| formula | case | theory | remark | effective polar phonon frequency [cm^-1] |
|---|---|---|---|---|
| tetragonal (P42/nmc) HfO2 co-doped with 3.12 at.% Lu and 3.12 at.% Ta (cation basis) | σ = 0, single SQS configuration, Hf30LuTaO64 | r2SCAN+rVV10 | the cell is held, and may deform if free | 144 |
| O-deficient, N-doped tetragonal HfO2 (P42/nmc) with 9.38% N on anion sites and 4.69% compensating vacancies on O sites | Hf32O55N6 supercell, zero stress | r2SCAN+rVV10 | the cell is held, and may deform if free | 200 |